amorphous InGaZnO4, O atom (bonded to 3 Ga; 3.76 Å from the defect) at an O vacancy holding one H (charge -1; as H on metal; the missing O was bonded to 3 In and 1 Ga; nearest metals Ga at 2.0 Å, Ga at 2.2 Å, In at 2.3 Å, In at 2.3 Å and In at 2.9 Å) | r2SCAN (remark: not checked against measurements; a learned potential made the glass; metals trap two of the electrons, and in HSE06 such forms are almost never as stable as charge +1; includes a lasting rearrangement of the glass; without the cell's charged background, about 0.2 eV higher per unit of positive charge; with the core hole its sign may differ) | initial-state O 1s binding-energy shift (relative to its element's mean in the defect-free film): 0.66 eV | initial-state O 1s binding-energy shift (relative to the same atom without the defect): -0.07 eV
amorphous In-Ga-Zn oxide (In:Ga:Zn = 4:2:3), O atom (bonded to 1 In, 2 Ga and 1 Zn; 2.90 Å from the defect) at an O vacancy holding one H (charge -1; as H on metal; the missing O was bonded to 3 In; nearest metals In at 1.7 Å, In at 2.1 Å, In at 2.3 Å, Ga at 3.0 Å and Zn at 3.1 Å) | r2SCAN (remark: not checked against measurements; a learned potential made the glass; it may ionize in a larger cell; metals trap two of the electrons, and in HSE06 such forms are almost never as stable as charge +1; without the cell's charged background, about 0.2 eV higher per unit of positive charge; with the core hole its sign may differ) | initial-state O 1s binding-energy shift (relative to its element's mean in the defect-free film): 0.76 eV | initial-state O 1s binding-energy shift (relative to the same atom without the defect): 0.06 eV
amorphous In-Ga-Zn-O (In:Ga:Zn = 2:1:1), O atom (bonded to 1 In, 1 Ga and 1 Zn; 2.92 Å from the defect) at an O vacancy holding one H (charge -1; as H on metal; the missing O was bonded to 2 In and 2 Zn; nearest metals Zn at 1.5 Å, Zn at 2.1 Å, In at 2.5 Å, In at 2.5 Å and In at 2.9 Å) | r2SCAN (remark: not checked against measurements; a learned potential made the glass; it may ionize in a larger cell; metals trap two of the electrons, and in HSE06 such forms are almost never as stable as charge +1; includes a lasting rearrangement of the glass; without the cell's charged background, about 0.2 eV higher per unit of positive charge; with the core hole its sign may differ) | initial-state O 1s binding-energy shift (relative to its element's mean in the defect-free film): 0.09 eV | initial-state O 1s binding-energy shift (relative to the same atom without the defect): 0.02 eV
amorphous In-Ga-Zn-O (In:Ga:Zn = 3:1:1), O atom (bonded to 2 In and 1 Ga; 3.55 Å from the defect) at an O vacancy holding one H (charge -1; as H on metal; the missing O was bonded to 2 In and 2 Zn; nearest metals Ga at 1.6 Å, In at 1.6 Å, Zn at 2.1 Å, Ga at 3.2 Å and Zn at 3.4 Å) | r2SCAN (remark: not checked against measurements; a learned potential made the glass; it may ionize in a larger cell; metals trap two of the electrons, and in HSE06 such forms are almost never as stable as charge +1; without the cell's charged background, about 0.2 eV higher per unit of positive charge; with the core hole its sign may differ) | initial-state O 1s binding-energy shift (relative to its element's mean in the defect-free film): 0.20 eV | initial-state O 1s binding-energy shift (relative to the same atom without the defect): -0.06 eV
a-InZnO (In:Zn = 1:1), O atom (bonded to 1 In and 3 Zn; 3.68 Å from the defect) at interstitial H (charge -1; as a hydroxyl; nearest metals Zn at 2.0 Å, In at 2.4 Å, In at 2.7 Å, In at 2.7 Å and In at 3.0 Å) | r2SCAN (remark: not checked against measurements; a learned potential made the glass; metals trap two of the electrons, and in HSE06 such forms are almost never as stable as charge +1; without the cell's charged background, about 0.2 eV higher per unit of positive charge; with the core hole its sign may differ) | initial-state O 1s binding-energy shift (relative to its element's mean in the defect-free film): 0.22 eV | initial-state O 1s binding-energy shift (relative to the same atom without the defect): 0.08 eV
amorphous In-Ga-Zn-O (In:Ga:Zn = 1:4:1), O atom (bonded to 1 In, 1 Ga and 1 Zn; 2.39 Å from the defect) at an O vacancy (charge +2; the missing O was bonded to 2 In and 1 Ga; nearest metals Ga at 2.2 Å, In at 2.5 Å, In at 2.6 Å, Ga at 3.1 Å and In at 3.4 Å) | r2SCAN (remark: not checked against measurements; a learned potential made the glass; without the cell's charged background, about 0.2 eV higher per unit of positive charge; with the core hole its sign may differ) | initial-state O 1s binding-energy shift (relative to its element's mean in the defect-free film): 0.47 eV | initial-state O 1s binding-energy shift (relative to the same atom without the defect): 0.74 eV
amorphous In-Ga-Zn-O (In:Ga:Zn = 1:2:1), O atom (bonded to 1 In and 2 Ga; 2.99 Å from the defect) at an O vacancy (charge 0; the missing O was bonded to 3 In and 1 Ga; nearest metals In at 1.3 Å, Ga at 2.0 Å, In at 2.4 Å, In at 2.5 Å and Zn at 3.1 Å) | r2SCAN (remark: not checked against measurements; a learned potential made the glass; with the core hole its sign may differ) | initial-state O 1s binding-energy shift (relative to its element's mean in the defect-free film): 0.21 eV | initial-state O 1s binding-energy shift (relative to the same atom without the defect): -0.02 eV
a-GaZnO (Ga:Zn = 1:5), O atom (bonded to 4 Zn; to 3 Zn without the defect; 2.79 Å from the defect) at an O vacancy holding two H (charge 0; as two H on metals; the missing O was bonded to 2 Ga and 1 Zn; nearest metals Ga at 1.7 Å, Zn at 1.9 Å, Ga at 2.9 Å, Zn at 3.4 Å and Zn at 3.6 Å) | r2SCAN (remark: not checked against measurements; a learned potential made the glass; includes a lasting rearrangement of the glass; with the core hole its sign may differ) | initial-state O 1s binding-energy shift (relative to its element's mean in the defect-free film): -0.72 eV | initial-state O 1s binding-energy shift (relative to the same atom without the defect): 0.00 eV